Computed values

[r2SCAN+rVV10//rev-vdW-DF2] *Al(N(CH₃)₂)3Cl → *Al(N(CH₃)₂)2Cl + *N(CH₃)₂ on Al₃Sc(111) (Al/Sc termination) (remark: the same calculation in rev-vdW-DF2 missed its lab check): Ea from the adsorbed reactant = 0.61 eV
[r2SCAN] rutile titania, Hf-for-Ti substitution (Hf_Ti), charge 0, atom: O with 2 Ti at 1.94 to 1.95 Å and 1 Hf at 2.05 Å, 2.1 Å from the defect: ground-state partial charge on oxygen from Bader analysis = -1.21 e, Δq_Bader(O) relative to the pristine bulk = -0.04 e
[r2SCAN] Σ5 (210)[001] symmetric tilt grain boundary in CsCl-type IrAl: min. Al-Al interatomic distance, d_min = 2.71 Å, minimum Al-Ir internuclear distance = 2.41 Å, min. Ir-Ir interatomic distance, d_min = 2.64 Å
[r2SCAN with a full core hole] low-density amorphous InGaZnO₄ (5.24 g/cm³), O atom (of those within 4 Å) whose 1s level changes most at an O vacancy (charge 0) (remark: such values missed their lab check; a learned potential made the glass; some sites include a lasting rearrangement of the glass): ⟨ΔE_centroid⟩ (O K-edge XAS, same atom with defect minus without, mean over 17 sites) = 0.05 eV, shift in the center of gravity of the O K-edge absorption spectrum relative to the same atom in the defect-free structure, lowest value among 17 sites = -0.27 eV, highest value over 17 sites of the oxygen K-edge X-ray absorption centroid shift, referenced to the same atom without the defect = 0.50 eV, 1σ width of the distribution of O K-edge absorption centroid shifts over 17 sites = 0.23 eV, average shift in the center of gravity of the O K-edge absorption relative to the same atom without the defect (4 sites with 1 In and 2 Ga nearest neighbors) = 0.23 eV, shift of the centroid of the O K-edge absorption (relative to the same atom without the defect, mean over the 3 sites where it's bonded to 1 In, 1 Ga and 1 Zn) = 0.00 eV
[r2SCAN-D4//ωB97X-D3(BJ)] the gas-phase ion-pair formation e⁻ + CH2FCF2 → C2HF3⁺ + H⁻ + e⁻, parent molecule: 1,1,2-trifluoroethyl radical (remark: not checked against measurements): thermodynamic threshold (T = 0 K) = 10.94 eV
[HSE06] rutile stannic oxide, Au at an interstitial site (Auᵢ) (remark: a lower state may be missing; a further charge may be stable; a charge may not be stable; the carriers may be the host's own; this method missed its lab check): upper limit of the stable charge-state range = 4 e
[optB88-vdW//rev-vdW-DF2] the reaction H2* → 2 H* on Ir(111) precovered with 5.8 CO per nm², 1.03 nm² cell (remark: the same calculation in rev-vdW-DF2 missed its lab check on clean surfaces' barriers; the saddle is mainly another motion than the bond's breaking): Ea from the adsorbed reactant = 0.16 eV, transition-state energy relative to the separately adsorbed products = 0.82 eV, apparent activation energy relative to the gas-phase reactant = 0.05 eV
[ωB97X-D3(BJ)] gaseous Rh(MeCp)(C2H4)2, name: bis(ethylene)(methylcyclopentadienyl)rhodium: Hirshfeld charge of the rhodium atom = 0.36 e, Hirshfeld charge on the MeCp ligand = -0.08 e, Hirshfeld charge on each ethylene ligand = -0.14 e
[HSE06] rutile germanium oxide, Co-for-Ge substitution (Co_Ge), in its lowest form at each charge (remark: the supercell may bias an open shell's anisotropy; not checked against measurements): defect level E(-1/-2) − Ev, hydrostatic strain with ΔV/V₀ = -1.5% = 3.326 eV, defect level E(-1/-2) − Ev, hydrostatic strain with ΔV/V₀ = +1.5% = 2.961 eV, (-1/-2) charge transition level above the VBM at -2% biaxial strain in the (001) plane = 3.460 eV, (-1/-2) charge transition level above the VBM at +2% biaxial strain in the (001) plane = 2.874 eV, (-1/-2) charge transition level above the VBM at -1% strain under uniaxial stress along [100] = 3.187 eV, (-1/-2) charge transition level above the VBM at +1% strain under uniaxial stress along [100] = 3.105 eV
[ωB97M-V//ωB97X-D3(BJ)] dissociative electron attachment to gas-phase SiH₂(THF) yielding H⁻ and SiH(THF), thf: tetrahydrofuran (remark: not checked against measurements): thermodynamic threshold (T = 0 K) = 2.59 eV
[r2SCAN+rVV10] vacuum-separated ZrO₂ (010) slab containing 6 cation layers and constructed from the monoclinic structure (space group P21/c), with 2 H2O taken up on each face per 27 Å² cell (remark: not checked against measurements; sensitive to the arrangement of H): absolute vacuum-level difference between the two surfaces = 0.55 eV, ionisation energy change ΔIE from the bare film (bulk band-edge reference, two-face average) = -2.29 eV
[DD-PBE0 + transition-state theory with r2SCAN prefactors] O-vacancy defect in a-In-Ga-Zn-O of metal composition In:Ga:Zn = 1:1:2 (atomic), mean over samples (remark: a learned potential made the glass; not checked against measurements): log10 of the defect diffusion coefficient in cm²/s for charge state +2 at 100 °C = -18.5, log10 of the defect diffusion coefficient in cm²/s for charge state +2 at 200 °C = -14.8, log10 of the defect diffusion coefficient in cm²/s for charge state +2 at 300 °C = -12.5, log10 of the defect diffusion coefficient in cm²/s for charge state +2 at 400 °C = -10.9
[r2SCAN + Boltzmann transport with a constant mean free path] Ti₂Cu (space group I4/mmm), r2SCAN structure (remark: not checked against measurements): transverse orbital magnetoresistance Δρ/ρ at Bλ = 100 T nm (averaged over three axes) = 0.70 %, transverse orbital magnetoresistance Δρ/ρ at Bλ = 1000 T nm (averaged over three axes) = 27 %, three-axis-averaged longitudinal orbital magnetoresistance at Bλ = 100 T·nm = 0.48 %, three-axis-averaged longitudinal orbital magnetoresistance at Bλ = 1000 T·nm = 15 %
[CCSD(T)//ωB97X-D3(BJ)] the gas-phase dissociative ionization e⁻ + RuClBr3 → RuBr3⁺ + Cl + 2 e⁻ (remark: not checked against measurements; some of this molecule's thresholds have a large triples correction; a ground state's spin is unsure): thermodynamic threshold (T = 0 K) = 11.60 eV
[r2SCAN + T-matrix and Boltzmann transport] wurtzite aluminium nitride (space group P6₃mc), C-for-Al substitution (C_Al), neutral, 1 unpaired electron, C relaxed off the site, 1e20 defects/cm³ (remark: this method missed its lab check; leaves out scattering by the defect's spin or reorientation): average inverse relaxation time for phonon-defect scattering at 2 THz = 0.29 ns⁻¹, average inverse relaxation time for phonon-defect scattering at 3 THz = 1.5 ns⁻¹, average inverse relaxation time for phonon-defect scattering at 4 THz = 5.3 ns⁻¹, average inverse relaxation time for phonon-defect scattering at 6 THz = 85 ns⁻¹, average inverse relaxation time for phonon-defect scattering at 8 THz = 100 ns⁻¹, average inverse relaxation time for phonon-defect scattering at 12 THz = 120 ns⁻¹
[RPBE//rev-vdW-DF2] Al(CH₃CH(CH₂)CH₃)Cl* → AlCl* + CH₃CH(CH₂)CH₃* on the Al-terminated RuAl(100) surface: Ea from the adsorbed reactant = 0.91 eV